Calculated properties

PBEsol gives the Fe-Pt-Ni compound FePtNi₂ [Pmm2] a formation energy of -0.08 eV atom⁻¹.

PBEsol predicts that HfTiVN₃ (hafnium titanium vanadium nitride) [P3m1] has a formation energy of -1.67 eV atom⁻¹.

r2SCAN gives the Ni-Cu compound NiCu₃ [Cmmm] (+2.4% biaxial strain in the (100) plane) a DOS near E_F (about ±0.2 eV) of 0.458 states/eV per atom and an average v_F of 5.438 10⁵ m/s.

SevenNet-0+D3(BJ) (machine-learned potential) predicts that beta-Si₃N₄ [P6₃/m] (+2% biaxial strain in the (10-10) plane) has an elastic strain energy of 11.40 meV/atom and a ⟨σ_∥⟩ (tension positive) of 8.532 GPa.

AM05 gives the Co-Cu compound CoCu [P3m1] (+1% biaxial strain in the (0001) plane, other dimensions held) a DOS near E_F (about ±0.2 eV) of 0.844 states/eV per atom, a spin polarization near the Fermi level of -59.66 % and a largest atomic spin magnetic moment of 1.659 μB.

PBEsol predicts that MgSn₂Cd₂S₅ (magnesium tin cadmium sulfide) [Imm2] (+1.6% biaxial strain in the (010) plane, other dimensions held) has a nearest-neighbor distance averaged over all atoms of 2.728 Å, a min. S–1NN distance of 2.614 Å and a distance from sulfur to the furthest atom in its first coordination sphere of 2.937 Å.

PET-MAD-S 1.6+D3(BJ) (machine-learned potential) gives InGaS₃ (indium gallium sulfide) [Cm] (-0.75% biaxial strain in the (010) plane) an atomic volume of 20.9 Å³ per atom.

PET-MAD-S 1.6 (machine-learned potential) gives In3GaPSb3 [Pmm2] (+3.6% uniaxial strain along [001]) an atomic volume of 31.3 Å³ per atom.